Relaxed structures from a DFT study of these cases:
- a regular Si-Si bond with added 2 H near the interface of SiO2 on Si0.75Ge0.25(001) strained to Si
- a regular Si-Si bond near the interface of SiO2 on Si0.75Ge0.25(001) strained to Si

They can include metastable forms and reference structures, such as a clean host or a free molecule. Learned potentials proposed many of the starting structures, and made any amorphous part.

A periodic cell (Ge20H8O69Si113), relaxed in r2SCAN:
210
Lattice="10.8886 0 0 0 10.8886 0 0.5327 0.1803 30.2467" pbc="T T T"
O 2.821 8.225 0.143
O 8.336 2.736 0.251
Si 1.661 7.132 0.585
Si 3.944 9.348 0.615
Si 1.292 1.327 0.712
Si 4.429 4.129 0.653
Si 9.159 9.13 0.747
Si 7.266 1.59 0.774
Si 9.445 3.813 0.835
Si 7.468 7.408 0.753
Si 2.823 5.441 1.829
Si 5.593 8.236 1.927
Si 2.84 0.072 1.954
Si 8.332 5.557 1.965
Si 0.113 8.232 1.966
Si 5.706 2.793 2.069
Si 8.314 10.877 2.095
Si 0.06 2.653 2.175
Si 4.219 6.804 3.238
Si 4.231 1.426 3.318
Si 1.519 4.106 3.311
Si 1.492 9.586 3.33
Si 7.022 4.182 3.398
Si 9.717 6.834 3.37
Si 6.868 9.578 3.397
Si 9.635 1.311 3.51
Si 2.892 8.201 4.636
Si 2.894 2.789 4.694
Ge 5.549 5.479 4.726
Si 8.314 8.217 4.699
Ge 5.527 0.048 4.779
Si 8.335 2.786 4.772
Ge 0.16 5.442 4.752
Ge 0.151 10.856 4.823
Ge 1.544 1.426 6.136
Si 4.212 4.106 6.134
Ge 1.558 6.867 6.113
Ge 6.961 6.865 6.128
Si 4.176 9.523 6.126
Ge 6.954 1.438 6.159
Si 9.685 4.088 6.169
Si 9.638 9.512 6.166
Si 0.152 2.754 7.541
Si 5.57 2.788 7.525
Si 2.894 5.475 7.515
Si 8.322 5.459 7.503
Si 0.139 8.191 7.508
Si 5.566 8.218 7.511
Si 2.867 10.899 7.512
Si 8.326 10.918 7.522
Si 4.214 1.404 8.841
Si 9.667 6.835 8.849
Si 9.668 1.398 8.901
Si 1.536 4.105 8.867
Si 6.969 4.11 8.879
Si 4.226 6.851 8.891
Si 1.504 9.54 8.871
Si 6.958 9.556 8.858
Si 2.907 2.765 10.229
Ge 11.024 5.458 10.225
Si 8.319 8.191 10.21
Ge 5.573 10.929 10.216
Si 8.325 2.778 10.267
Ge 5.6 5.468 10.274
Si 2.873 8.218 10.256
Ge 11.015 10.876 10.281
Ge 1.568 1.394 11.637
Si 9.621 9.492 11.648
Si 4.241 9.569 11.623
Ge 6.932 1.417 11.664
Si 4.235 4.089 11.655
Si 9.669 4.139 11.65
Ge 1.51 6.832 11.661
Ge 6.998 6.86 11.691
Si 11.065 2.794 12.946
Si 2.921 5.46 13.019
Si 10.962 8.149 13.042
Si 5.591 8.259 13.012
Si 8.257 10.846 12.991
Si 2.958 10.922 13.034
Si 5.579 2.795 13.089
Si 8.368 5.486 13.098
Si 9.643 1.413 14.158
Si 1.552 9.497 14.246
Si 1.559 4.082 14.34
Si 4.254 6.894 14.345
Si 6.987 4.141 14.442
Si 4.261 1.409 14.473
Si 6.923 9.536 14.468
Si 9.649 6.844 14.565
Si 10.838 10.719 15.335
H 9.818 9.655 15.538
Si 8.357 2.664 15.659
Si 2.783 8.137 15.7
Si 2.961 2.849 15.806
Ge 11.081 5.367 15.8
Ge 5.67 5.627 15.773
Si 8.187 8.178 15.939
Ge 5.586 10.914 15.912
O 0.349 0.346 16.823
Si 10.057 3.564 16.959
Si 4.133 4.457 17.014
Si 7.316 1.18 17.144
O 2.16 2.148 17.073
Si 1.792 6.507 17.118
Si 3.913 9.619 17.066
Si 0.628 1.798 17.475
Ge 6.734 7.045 17.478
O 2.986 5.489 17.589
O 8.473 0.124 17.653
H 2.965 10.56 17.719
Si 8.768 9.409 17.826
O 4.972 3.892 18.291
H 9.614 3.978 18.304
O 10.243 8.968 18.388
O 6.81 2.009 18.454
O 1.131 7.051 18.503
Si 5.194 8.516 18.621
H 7.892 8.977 18.942
O 0.482 1.552 19.047
Si 6.268 3.384 19.107
O 9.511 6.459 19.126
O 7.486 4.462 19.184
Si 10.675 7.61 19.19
Si 7.938 6.03 19.362
O 5.758 9.826 19.468
O 4.591 7.506 19.771
Si 10.904 1.225 20.534
O 5.742 3.092 20.591
O 9.287 1.064 20.715
O 11.04 8.033 20.708
O 7.722 6.361 20.954
Si 5.557 10.353 20.991
O 0.669 10.689 20.98
O 4.614 0.763 21.105
O 3.165 2.902 21.295
O 0.518 2.474 21.399
Si 4.466 7.623 21.388
Si 4.653 2.331 21.504
Si 10.919 9.354 21.64
O 7.002 10.763 21.566
Si 8.553 0.146 21.845
O 1.516 4.87 21.841
O 2.959 7.195 21.777
O 4.838 9.148 21.813
O 9.333 9.614 21.89
Si 1.761 3.259 22.041
O 5.476 6.634 22.161
Si 6.987 6.12 22.385
Si 2.297 6.018 22.668
O 6.996 4.556 22.83
O 5.188 2.565 23.018
O 0.786 9.104 23.038
O 8.713 0.891 23.262
O 3.501 5.234 23.413
O 1.748 2.756 23.568
O 7.645 6.98 23.595
Si 6.227 3.518 23.821
O 1.356 6.661 23.805
H 2.243 3.228 24.245
Si 0.638 8.039 24.241
O 9.98 7.721 24.472
O 7.243 2.569 24.639
Si 8.113 1.208 24.717
O 5.415 4.394 24.918
Si 3.988 5.138 24.939
Si 8.537 7.218 24.926
O 7.198 10.828 25.182
O 2.839 4.227 25.637
O 4.101 6.607 25.582
O 1.278 8.63 25.583
O 9.368 1.465 25.706
O 8.675 5.812 25.736
O 7.937 8.37 25.904
O 5.431 8.885 25.999
H 2.819 10.586 26.051
Si 6.893 9.581 26.177
O 0.777 2.742 26.435
Si 4.552 7.7 26.688
Si 2.131 9.455 26.68
Si 10.165 2.263 26.86
Si 2.063 3.594 26.906
O 9.336 3.621 27.2
Si 8.96 5.201 27.209
O 3.232 8.413 27.3
O 3.124 2.622 27.637
O 5.279 4.196 27.674
O 6.967 10.205 27.678
O 5.41 6.878 27.803
O 1.125 10.019 27.815
O 1.667 4.825 27.862
O 10.194 6.043 27.877
O 5.412 1.485 27.962
O 10.33 1.213 28.09
O 7.61 5.386 28.075
Si 4.592 2.843 28.272
Si 6.028 5.481 28.352
Si 6.176 0.265 28.724
Si 0.576 5.579 28.78
Si 11.022 10.816 28.809
O 9.925 9.78 29.414
O 1.35 6.798 29.507
O 5.102 10.233 29.518
H 7.728 7.353 29.563
O 7.228 0.962 29.723
O 10.898 4.508 29.84
O 4.467 3.122 29.864
H 2.357 2.455 29.977
O 5.785 5.391 29.959
O 0.936 0.415 30.12

A periodic cell (Ge20H8O69Si113), relaxed in r2SCAN:
210
Lattice="10.8886 0 0 0 10.8886 0 0.5327 0.1803 30.2467" pbc="T T T"
O 2.822 8.226 0.139
O 8.338 2.738 0.248
Si 1.662 7.134 0.583
Si 3.944 9.349 0.613
Si 1.292 1.33 0.711
Si 4.429 4.131 0.651
Si 9.161 9.132 0.744
Si 7.266 1.593 0.77
Si 9.447 3.814 0.833
Si 7.469 7.41 0.75
Si 2.825 5.443 1.827
Si 5.594 8.238 1.924
Si 2.841 0.074 1.952
Si 8.333 5.559 1.962
Si 0.114 8.235 1.963
Si 5.707 2.795 2.066
Si 8.315 10.879 2.092
Si 0.061 2.655 2.174
Si 4.219 6.806 3.236
Si 4.231 1.428 3.316
Si 1.519 4.109 3.31
Si 1.493 9.588 3.328
Si 7.023 4.184 3.395
Si 9.718 6.836 3.367
Si 6.869 9.58 3.394
Si 9.635 1.313 3.507
Si 2.893 8.204 4.634
Si 2.896 2.792 4.692
Ge 5.55 5.482 4.724
Si 8.315 8.22 4.697
Ge 5.528 0.051 4.777
Si 8.336 2.789 4.769
Ge 0.16 5.445 4.751
Ge 0.152 10.859 4.821
Ge 1.545 1.429 6.134
Si 4.212 4.109 6.132
Ge 1.559 6.87 6.111
Ge 6.962 6.869 6.125
Si 4.177 9.526 6.124
Ge 6.955 1.441 6.157
Si 9.686 4.091 6.167
Si 9.639 9.516 6.163
Si 0.153 2.757 7.539
Si 5.571 2.791 7.524
Si 2.895 5.479 7.514
Si 8.323 5.463 7.501
Si 0.14 8.195 7.505
Si 5.567 8.222 7.51
Si 2.868 10.902 7.51
Si 8.327 10.921 7.52
Si 4.215 1.408 8.839
Si 9.668 6.839 8.847
Si 9.669 1.402 8.899
Si 1.537 4.108 8.866
Si 6.97 4.113 8.878
Si 4.227 6.855 8.89
Si 1.505 9.544 8.869
Si 6.959 9.56 8.857
Si 2.907 2.769 10.228
Ge 11.025 5.462 10.223
Si 8.32 8.195 10.209
Ge 5.574 10.933 10.215
Si 8.327 2.781 10.266
Ge 5.601 5.471 10.273
Si 2.874 8.223 10.254
Ge 11.016 10.879 10.279
Ge 1.569 1.397 11.636
Si 9.671 4.142 11.649
Si 9.622 9.496 11.647
Si 4.242 9.574 11.621
Ge 6.934 1.42 11.662
Si 4.237 4.092 11.654
Ge 1.51 6.836 11.659
Ge 6.999 6.864 11.69
Si 11.066 2.797 12.945
Si 2.921 5.463 13.016
Si 10.963 8.153 13.041
Si 5.593 8.263 13.01
Si 8.258 10.85 12.99
Si 2.958 10.925 13.033
Si 5.58 2.798 13.088
Si 8.37 5.489 13.097
Si 9.645 1.415 14.158
Si 1.553 9.501 14.245
Si 1.56 4.086 14.338
Si 4.254 6.898 14.342
Si 6.989 4.144 14.441
Si 4.262 1.412 14.471
Si 6.924 9.539 14.467
Si 9.65 6.847 14.564
Si 10.838 10.721 15.336
H 9.819 9.657 15.541
Si 8.359 2.666 15.659
Si 2.784 8.141 15.698
Si 2.96 2.851 15.804
Ge 11.082 5.369 15.799
Ge 5.669 5.629 15.77
Si 8.188 8.18 15.938
Ge 5.587 10.917 15.912
O 0.35 0.349 16.823
Si 10.059 3.567 16.959
Si 4.133 4.458 17.01
Si 7.316 1.182 17.144
O 2.161 2.151 17.073
Si 1.792 6.509 17.116
Si 3.913 9.621 17.065
Si 0.629 1.8 17.476
Ge 6.735 7.045 17.475
O 2.987 5.491 17.587
O 8.473 0.125 17.652
H 2.965 10.562 17.719
Si 8.768 9.41 17.826
O 4.974 3.894 18.285
H 9.614 3.982 18.303
O 10.243 8.969 18.388
O 6.811 2.009 18.454
O 1.131 7.052 18.501
Si 5.194 8.516 18.619
H 7.893 8.979 18.942
O 0.484 1.553 19.049
Si 6.267 3.386 19.105
O 9.511 6.46 19.124
O 7.487 4.462 19.185
Si 10.675 7.61 19.189
Si 7.938 6.031 19.36
O 5.76 9.824 19.467
O 4.59 7.505 19.769
Si 10.904 1.224 20.534
O 5.737 3.096 20.588
O 9.286 1.06 20.712
O 11.041 8.032 20.707
O 7.72 6.364 20.952
Si 5.557 10.352 20.99
O 0.67 10.688 20.98
O 4.616 0.764 21.102
O 3.161 2.899 21.296
O 0.514 2.473 21.402
Si 4.464 7.622 21.385
Si 4.651 2.331 21.502
Si 10.92 9.352 21.64
O 7.003 10.758 21.567
Si 8.554 0.143 21.844
O 1.514 4.868 21.844
O 2.957 7.192 21.774
O 4.835 9.148 21.81
O 9.334 9.612 21.889
Si 1.759 3.257 22.043
O 5.474 6.634 22.159
Si 6.986 6.12 22.382
Si 2.297 6.016 22.667
O 6.996 4.555 22.825
O 5.189 2.565 23.015
O 0.788 9.101 23.037
O 8.716 0.89 23.259
O 3.503 5.232 23.41
O 1.747 2.754 23.571
O 7.642 6.979 23.594
Si 6.229 3.518 23.817
O 1.36 6.66 23.807
H 2.244 3.227 24.245
Si 0.638 8.037 24.24
O 9.979 7.718 24.464
O 7.246 2.57 24.634
Si 8.115 1.209 24.714
O 5.418 4.395 24.915
Si 3.99 5.138 24.936
Si 8.537 7.217 24.923
O 7.198 10.829 25.179
O 2.841 4.227 25.635
O 4.103 6.607 25.577
O 1.27 8.629 25.585
O 9.369 1.466 25.704
O 8.675 5.813 25.734
O 7.939 8.372 25.901
O 5.433 8.885 25.995
H 2.817 10.584 26.042
Si 6.894 9.582 26.174
O 0.777 2.744 26.432
Si 4.553 7.701 26.684
Si 2.13 9.455 26.677
Si 10.166 2.264 26.857
Si 2.064 3.596 26.903
O 9.336 3.621 27.198
Si 8.959 5.202 27.207
O 3.233 8.414 27.294
O 3.123 2.624 27.637
O 5.278 4.197 27.671
O 6.967 10.206 27.675
O 5.411 6.88 27.799
O 1.13 10.023 27.815
O 1.667 4.829 27.857
O 10.193 6.044 27.876
O 5.412 1.486 27.959
O 10.331 1.215 28.087
O 7.61 5.386 28.073
Si 4.592 2.844 28.27
Si 6.028 5.482 28.349
Si 6.176 0.267 28.721
Si 0.576 5.58 28.778
Si 11.024 10.819 28.808
O 9.928 9.78 29.411
O 1.351 6.8 29.504
O 5.103 10.235 29.516
H 7.73 7.354 29.56
O 7.229 0.965 29.718
O 10.901 4.509 29.838
O 4.468 3.123 29.862
H 2.358 2.457 29.977
O 5.784 5.394 29.956
O 0.935 0.418 30.12

A periodic cell (Ge20H8O69Si113), relaxed in r2SCAN:
210
Lattice="10.8886 0 0 0 10.8886 0 0.5327 0.1803 30.2467" pbc="T T T"
O 2.82 8.22 0.141
O 8.334 2.728 0.238
Si 4.417 4.118 0.633
Si 1.665 7.121 0.583
Si 3.945 9.338 0.619
Si 1.292 1.305 0.705
Si 9.155 9.114 0.745
Si 7.263 1.578 0.754
Si 9.445 3.8 0.831
Si 7.458 7.399 0.751
Si 2.822 5.432 1.829
Si 5.588 8.228 1.933
Si 2.841 0.067 1.958
Si 8.326 5.548 1.959
Si 0.108 8.221 1.961
Si 5.697 2.784 2.05
Si 8.306 10.869 2.086
Si 0.054 2.635 2.168
Si 4.207 6.802 3.244
Si 4.222 1.43 3.319
Si 1.506 4.101 3.307
Si 1.478 9.585 3.328
Si 7.005 4.179 3.388
Si 9.704 6.832 3.368
Si 6.858 9.579 3.397
Si 9.618 1.309 3.506
Si 2.876 8.204 4.638
Si 2.881 2.794 4.697
Ge 5.537 5.479 4.729
Si 8.303 8.219 4.699
Ge 5.516 0.052 4.779
Si 8.318 2.789 4.768
Ge 0.146 5.442 4.751
Ge 0.134 10.858 4.822
Ge 1.522 1.433 6.136
Si 4.191 4.119 6.142
Ge 1.536 6.875 6.115
Ge 6.945 6.875 6.13
Si 4.157 9.534 6.127
Ge 6.932 1.449 6.162
Si 9.664 4.095 6.168
Si 9.615 9.524 6.169
Si 5.55 2.8 7.532
Si 11.017 2.764 7.543
Si 2.871 5.492 7.525
Si 8.303 5.469 7.507
Si 5.547 8.231 7.514
Si 11.008 8.208 7.51
Si 2.848 10.914 7.516
Si 8.297 10.93 7.529
Si 9.643 6.858 8.849
Si 4.183 1.43 8.852
Si 9.637 1.415 8.904
Si 1.508 4.12 8.873
Si 6.945 4.125 8.888
Si 4.205 6.874 8.899
Si 1.484 9.559 8.877
Si 6.917 9.582 8.874
Ge 5.525 0.07 10.244
Si 2.881 2.795 10.249
Ge 11.002 5.485 10.225
Si 8.284 8.21 10.207
Si 8.297 2.793 10.281
Ge 5.567 5.48 10.282
Si 2.861 8.251 10.27
Ge 10.995 10.905 10.28
Si 9.638 4.174 11.648
Si 9.598 9.512 11.627
Ge 1.53 1.431 11.651
Ge 6.882 1.454 11.69
Si 4.208 4.117 11.691
Ge 1.52 6.837 11.656
Ge 6.952 6.888 11.69
Si 4.182 9.624 11.676
Si 11.049 2.859 12.951
Si 10.944 8.144 12.987
Si 5.548 8.287 13.021
Si 8.225 10.861 12.967
Si 2.867 0.081 13.106
Si 2.915 5.496 13.076
Si 8.307 5.497 13.088
Si 5.524 2.824 13.151
Si 9.581 1.476 14.092
Si 1.418 9.508 14.267
Si 1.548 4.117 14.398
Si 4.228 6.966 14.42
Si 6.917 9.543 14.446
Si 6.92 4.213 14.494
Si 9.651 6.844 14.483
Si 4.174 1.469 14.563
Si 10.863 10.945 15.339
Si 8.326 2.707 15.632
Ge 11.049 5.426 15.813
Si 2.728 8.236 15.754
Ge 5.735 5.802 15.892
Si 8.339 8.246 15.86
Ge 5.566 10.924 15.873
Si 3.002 3.033 15.95
O 1.044 0.917 16.258
Si 10.029 3.602 16.943
Si 9.495 9.965 16.882
Si 7.265 1.2 17.078
Si 4.122 4.695 17.13
Si 4.019 9.595 17.131
Si 1.68 6.646 17.165
Si 0.783 2.008 17.425
O 2.28 2.655 17.434
O 8.392 0.114 17.583
Ge 7.077 7.114 17.551
O 2.919 5.692 17.698
H 10.577 9.664 17.836
H 3.164 10.519 17.932
H 9.536 3.918 18.289
O 6.673 2.015 18.364
O 4.92 4.046 18.401
O 0.836 7.293 18.426
Si 5.43 8.493 18.621
O 0.353 1.233 18.782
Si 6.204 3.37 19.108
O 7.471 4.371 19.233
O 9.258 8.387 19.198
Si 8.069 5.863 19.454
O 9.722 5.923 19.463
Si 10.508 7.352 19.492
O 5.993 9.78 19.503
O 4.778 7.467 19.743
H 8.982 8.912 19.961
Si 10.931 1.134 20.355
O 5.749 3.009 20.598
O 9.333 1.039 20.696
O 11.143 7.905 20.888
O 0.704 10.626 20.905
O 0.625 2.468 21.025
O 7.73 6.31 20.997
Si 5.654 10.312 21
O 4.647 0.678 21.08
O 3.201 2.835 21.323
Si 4.557 7.573 21.348
Si 4.675 2.24 21.509
O 7.055 10.783 21.643
O 1.561 4.875 21.671
O 3.026 7.171 21.678
Si 10.99 9.327 21.672
O 4.938 9.09 21.797
O 9.378 9.592 21.826
Si 8.619 0.151 21.857
Si 1.739 3.255 21.879
O 5.484 6.561 22.189
Si 6.993 6.05 22.419
Si 2.318 6.006 22.552
O 7.002 4.482 22.845
O 5.218 2.453 23.021
O 0.798 9.182 23.113
O 8.819 0.863 23.283
O 1.487 2.792 23.403
O 3.468 5.191 23.351
O 7.635 6.919 23.629
O 1.357 6.668 23.663
Si 6.224 3.439 23.823
H 1.954 3.229 24.123
Si 0.648 8.005 24.22
O 9.986 7.671 24.415
O 7.259 2.509 24.642
Si 8.147 1.16 24.721
O 5.366 4.316 24.883
Si 3.951 5.089 24.879
Si 8.56 7.172 24.932
O 7.235 10.765 25.146
O 4.096 6.556 25.532
O 2.778 4.202 25.57
O 1.272 8.495 25.609
O 9.37 1.417 25.744
O 8.714 5.77 25.742
O 7.979 8.332 25.915
O 5.462 8.822 25.943
H 2.771 10.508 25.98
Si 6.913 9.533 26.157
O 0.779 2.705 26.409
Si 4.569 7.647 26.634
Si 2.127 9.381 26.662
Si 10.18 2.229 26.876
Si 2.06 3.571 26.871
O 9.358 3.588 27.221
Si 8.982 5.169 27.222
O 3.267 8.376 27.267
O 3.139 2.61 27.588
O 5.309 4.157 27.649
O 5.43 6.833 27.749
O 6.951 10.176 27.651
O 1.669 4.792 27.843
O 1.137 9.964 27.804
O 10.208 6.022 27.884
O 5.405 1.455 27.953
O 10.374 1.186 28.105
O 7.628 5.357 28.078
Si 4.595 2.821 28.251
Si 6.042 5.448 28.331
Si 6.178 0.24 28.711
Si 0.595 5.554 28.778
Si 11.049 10.771 28.809
O 9.935 9.752 29.409
O 1.377 6.774 29.494
O 5.114 10.214 29.521
H 7.709 7.35 29.561
O 7.241 0.948 29.694
O 4.447 3.116 29.838
O 10.915 4.491 29.844
O 5.772 5.378 29.934
H 2.338 2.431 29.957
O 0.972 0.357 30.118

A periodic cell (Ge20H8O69Si113), relaxed in r2SCAN:
210
Lattice="10.8886 0 0 0 10.8886 0 0.5327 0.1803 30.2467" pbc="T T T"
O 8.336 2.708 0.249
O 2.813 8.197 0.153
Si 1.655 7.106 0.596
Si 3.931 9.322 0.624
Si 1.274 1.283 0.732
Si 4.399 4.111 0.668
Si 7.446 7.37 0.732
Si 9.131 9.095 0.72
Si 7.252 1.576 0.772
Si 9.451 3.78 0.829
Si 2.8 5.413 1.842
Si 8.315 5.518 1.94
Si 0.081 8.197 1.949
Si 5.577 8.194 1.916
Si 2.823 0.031 1.966
Si 5.681 2.758 2.062
Si 8.287 10.835 2.076
Si 0.052 2.622 2.182
Si 4.201 6.767 3.232
Si 4.213 1.384 3.316
Si 1.5 4.071 3.318
Si 1.462 9.538 3.32
Si 7.005 4.141 3.377
Si 9.691 6.789 3.352
Si 6.846 9.533 3.384
Si 9.615 1.26 3.489
Si 2.859 8.149 4.621
Si 2.868 2.737 4.688
Si 8.305 2.729 4.746
Ge 0.123 5.394 4.743
Ge 5.523 5.425 4.703
Si 8.279 8.156 4.68
Ge 0.114 10.796 4.809
Ge 5.498 10.881 4.768
Ge 1.51 1.363 6.113
Ge 6.927 1.379 6.139
Si 9.65 4.023 6.147
Si 4.189 4.054 6.114
Ge 1.527 6.813 6.097
Ge 6.925 6.8 6.109
Si 9.599 9.443 6.142
Si 4.14 9.465 6.107
Si 5.537 2.724 7.5
Si 10.998 2.678 7.515
Si 2.86 5.411 7.489
Si 8.275 5.378 7.477
Si 5.519 8.143 7.485
Si 10.981 8.12 7.486
Si 2.821 10.83 7.488
Si 8.283 10.838 7.494
Si 4.173 1.338 8.801
Si 1.503 4.028 8.823
Si 9.62 6.747 8.813
Si 1.447 9.476 8.843
Si 6.91 9.472 8.825
Si 9.63 1.305 8.868
Si 6.934 4.026 8.868
Si 4.176 6.785 8.874
Si 8.278 2.649 10.239
Si 2.859 2.685 10.19
Ge 5.555 5.393 10.244
Ge 10.971 5.352 10.172
Si 2.791 8.144 10.226
Si 8.276 8.106 10.168
Ge 5.51 10.842 10.164
Ge 10.972 10.803 10.274
Ge 1.53 1.33 11.625
Ge 6.883 1.27 11.632
Si 4.188 4 11.607
Si 9.661 3.983 11.591
Ge 1.415 6.742 11.611
Si 9.574 9.393 11.616
Si 4.138 9.527 11.568
Ge 6.961 6.782 11.652
Si 2.83 5.366 12.932
Si 5.498 8.212 12.899
Si 5.517 2.656 13.012
Si 11.031 2.679 12.983
Si 8.348 5.323 12.974
Si 10.87 8.032 13.028
Si 8.196 10.693 12.984
Si 2.877 10.858 13.047
Si 9.599 1.239 14.161
Si 4.166 6.816 14.178
Si 1.45 9.404 14.228
Si 6.955 3.983 14.288
Si 1.534 4.038 14.351
Si 6.815 9.386 14.443
Si 4.216 1.355 14.484
Si 9.548 6.655 14.504
Si 10.761 10.572 15.424
Ge 5.845 5.729 15.458
Si 8.364 2.599 15.593
Si 7.575 7.448 15.646
Si 2.814 8.112 15.616
Si 3.056 2.947 15.829
Ge 11.087 5.361 15.831
H 9.776 9.54 15.851
Ge 5.601 10.886 15.904
O 0.572 0.405 16.699
Si 10.058 3.519 16.914
Si 4.326 4.664 16.965
Si 3.949 9.568 17.034
Si 7.325 1.204 17.144
Si 1.841 6.576 17.093
O 2.247 2.339 17.153
Si 0.719 1.831 17.438
O 3.105 5.614 17.524
H 2.961 10.481 17.67
O 8.422 10.979 17.668
Ge 7.311 7.783 17.987
H 9.555 3.89 18.253
O 5.122 4.106 18.265
O 6.896 2.163 18.405
O 10.185 8.98 18.449
O 1.248 7.209 18.478
Si 8.658 9.603 18.53
Si 5.272 8.692 18.714
O 0.462 1.456 18.978
Si 6.392 3.546 19.09
O 7.574 4.671 19.179
O 9.771 6.424 19.313
Si 10.805 7.696 19.251
Si 8.162 6.162 19.53
O 5.722 10.064 19.533
O 4.664 7.667 19.843
H 8.439 9.944 19.926
Si 10.989 1.345 20.526
O 5.871 3.208 20.572
O 11.172 8.216 20.746
O 9.385 1.23 20.82
O 7.938 6.401 21.129
Si 5.619 10.52 21.087
O 0.769 10.858 21.093
O 4.67 0.92 21.222
O 0.66 2.691 21.183
O 3.296 3.122 21.243
Si 4.756 2.507 21.51
Si 4.581 7.757 21.461
O 7.082 10.912 21.633
Si 11.028 9.504 21.726
O 1.614 5.051 21.793
Si 8.639 0.293 21.928
Si 1.859 3.437 21.939
O 3.074 7.356 21.875
O 4.97 9.273 21.905
O 9.454 9.78 22.041
O 5.595 6.724 22.172
Si 7.09 6.211 22.495
Si 2.383 6.149 22.694
O 5.251 2.74 23.034
O 7.095 4.657 22.969
O 0.888 9.199 23.118
O 8.733 1.056 23.339
O 1.766 2.863 23.439
O 3.562 5.323 23.435
O 7.68 7.107 23.705
O 1.415 6.739 23.835
Si 6.273 3.626 23.917
H 2.243 3.284 24.162
Si 0.709 8.114 24.298
O 10.051 7.788 24.531
Si 8.087 1.264 24.792
O 7.217 2.629 24.764
O 5.435 4.498 24.996
Si 3.981 5.187 24.979
Si 8.611 7.3 25.012
O 7.179 10.852 25.179
O 2.831 4.22 25.602
O 4.024 6.637 25.666
O 1.348 8.674 25.652
O 9.318 1.454 25.82
O 8.724 5.874 25.789
O 8.026 8.453 25.995
O 5.483 8.848 25.985
H 2.848 10.666 26.113
Si 6.908 9.608 26.193
O 0.762 2.727 26.394
Si 4.568 7.726 26.731
Si 2.181 9.522 26.743
Si 10.168 2.277 26.91
Si 2.035 3.599 26.866
O 9.37 3.655 27.237
Si 8.958 5.225 27.254
O 3.302 8.507 27.369
O 3.081 2.64 27.632
O 5.232 4.204 27.696
O 6.931 10.239 27.685
O 1.606 4.84 27.794
O 5.416 6.887 27.838
O 1.159 10.064 27.872
O 5.354 1.49 27.978
O 10.152 6.076 27.974
O 7.581 5.356 28.079
O 10.372 1.256 28.158
Si 4.54 2.851 28.285
Si 6.006 5.473 28.375
Si 6.133 0.28 28.736
Si 0.569 5.564 28.794
Si 11.012 10.818 28.853
O 9.897 9.76 29.388
O 1.377 6.765 29.505
H 7.696 7.322 29.544
O 5.081 10.232 29.536
O 7.2 0.981 29.712
O 10.936 4.464 29.848
H 2.319 2.353 29.935
O 4.402 3.123 29.876
O 5.769 5.37 29.981
O 0.867 0.355 30.218
